| Compound | Case | Functional | Remark | ⁶⁷Zn NQCC (C_Q) [MHz] | Electric field gradient asymmetry parameter |
|---|---|---|---|---|---|
| low-density amorphous structure of InGaZnO₄ at 5.24 grams per cubic centimetre | Zn atom (bonded to 4 O; 3.81 Å from the defect) at interstitial H (charge +1; as a hydroxyl; nearest metals Ga at 2.4 Å, Zn at 2.5 Å, Ga at 2.7 Å, Ga at 3.4 Å and Zn at 3.5 Å) | r2SCAN meta-GGA | such values missed their lab check; a learned potential made the glass | 33.9 | 0.60 |